Calculated properties

According to RPBE//r2SCAN+rVV10, the etch step (*N)SiF3 + FNO(g) → *N(NO) + SiF4(g) (FNO breaking the last Si-N back bond; once the site has reacted with 2 HF) on amorphous Si3N4 surface bearing 4.3 fluorine atoms and 4.3 NH groups per square nanometer (reaction site: Si, initial bonds to F: 1.57, 1.58 and 1.58 Å, to N: 1.67 Å, bond broken: 1.67 Å, cell area: 1.16 nm²) (remark: r2SCAN+rVV10 missed its lab check on barriers; a lower path may exist; its edge-sharing tetrahedra may be unusually reactive; one patch of a glass that a learned potential made; one site of one small amorphous model; the surface is metastable, as it has a lower form) has an activation energy E_a with respect to the adsorbed reactant state of 0.62 eV, a transition state energy E_TS referenced to the free reactants of 0.72 eV, a reverse barrier height measured from the adsorbed product state of 1.45 eV and an overall reaction barrier, taken as the greatest climb from any state to a later one on the energy profile including desorption of 0.72 eV.

At the RPBE//r2SCAN+rVV10 level, the etch step (*O)3SiH + HF(g) → (*O)3SiF + H2(g) (HF replacing H) on α-cristobalite SiO2(101) at a single-silanol coverage of 4.9 groups/nm² (simulation box with 1.63 nm² in-plane area) (remark: r2SCAN+rVV10 missed its lab check on barriers) shows an activation energy E_a with respect to the adsorbed reactant state of 1.84 eV, a transition state energy E_TS referenced to the free reactants of 1.45 eV and a reverse barrier height measured from the adsorbed product state of 2.66 eV.

At the rev-vdW-DF2//r2SCAN+rVV10 level, the reaction PHC(CH3)3* → PC(CH3)3* + H* (decomposition of an adsorbed fragment; the group's H moves to a surface Si atom that is three or more bonds from its site, and its P atom bonds to a surface Si atom that is two bonds from its site) at the two atoms of one dimer (Si-PHC(CH3)3 and Si-H) on otherwise clean Si(001)-2×1 (2.36 nm² cell) (remark: r2SCAN+rVV10 missed its lab check on barriers) shows an activation barrier of 0.91 eV and a reverse reaction barrier of 1.22 eV.

According to ωB97M-V//r2SCAN+rVV10, the reaction O-H* + ZrCl4 → O-ZrCl3* + HCl (first ligand exchange) on β-phase Ga2O3(010) surface after hydroxylation, with areal densities of 5.8 nm⁻² for terminal OH and 5.8 nm⁻² for bridging OH (slab model with a 1.37 nm² lateral cell) (remark: r2SCAN+rVV10 missed its lab check on barriers; other bonds change too) has an energy barrier measured from the adsorbed state of 0.96 eV, a relative energy of the transition state (zero = separated reactants) of -1.61 eV, an activation energy of the reverse reaction starting from the adsorbed products of 0.40 eV and an energetic span of the reaction path, desorption included (largest rise from any state to a later one) of 0.96 eV.

According to r2SCAN+rVV10, the reaction P (adatom) + Ge (top layer) → P (top layer) + Ge (adatom) (an adatom's exchange into the top layer) on clean Si(001)-(2×1) capped with a single atomic layer of Ge (slab model with a 2.36 nm² lateral cell) (remark: not checked against measurements) has an activation barrier of 0.78 eV and a reverse reaction barrier of 1.08 eV.

At the rev-vdW-DF2//r2SCAN+rVV10 level, the reaction MoCl5 → MoCl5* (between the inhibitors) at a full inhibitor layer of butanethiol (bound by BuSH → C4H9S* + ½ H2; 6.1 per nm²), less one molecule per cell, on bare (111) face of copper (1.48 nm² of surface per supercell) (remark: not checked against measurements; the adsorbed precursor is ionized, so this holds only at about one per cell; the top may be a constrained point on the way into the layer) shows a reaction barrier from the adsorbed state of 0.58 eV.

According to rev-vdW-DF2//r2SCAN+rVV10, the ligand transfer O* + CCl4 → O-CCl3* + Cl*, which hands Cl to a top In atom (originally bonded to 5 O) on clean (111) surface of bixbyite In2O3 (periodic surface cell, 1.78 nm² in area) (remark: not checked against measurements; a lower path may exist; the ligand ends on another atom) has an energy barrier from the adsorbed state of 0.55 eV, an apparent activation barrier relative to the separated reactants of -0.11 eV, an E_a,rev of 2.49 eV and an overall activation barrier (maximum energy increase from any state to a subsequent one) of 0.55 eV.

According to rev-vdW-DF2//r2SCAN+rVV10, the reaction [C3H7O]* + Ru(EtCp)2 → EtCp* + [C3H7O]Ru(EtCp) (Ru(EtCp)2 = bis(ethylcyclopentadienyl)ruthenium) at a full inhibitor layer of isopropanol (bound by iPrOH → C3H7O* + ½ H2; 5.0 per nm²) on bare TiN(100) (1.78 nm² cell) (remark: not checked against measurements; from a constrained structure, not a true saddle; its electronic state is in doubt) has a reaction barrier from the adsorbed state of 9.06 eV.